Rh5Sn (Cmmm), neutral Rh vacancy (site 1 of 3), 36-atom cell, Rh-rich | DFT-LDA (remark: doubtful: it includes the strain energy of another functional's geometry) | defect formation energy 1.24 eV
(10-10) hexagonal Ga<sub>3</sub>Pd<sub>2</sub>RhSc<sub>3</sub> surface (P-62m), 12.6 Å slab | r²SCAN | calculated band gap 0.00 eV
tetragonal Pd<sub>9</sub>WLi<sub>2</sub> (P4/mmm) | r2SCAN+SOC | volume 14.6 Å³/atom
A15 AlMo<sub>3</sub>, Pb substitutional on Mo (PbMo), site fraction 1/24 | PET-OMAD-S (machine-learned potential) | substitution energy 3.44 eV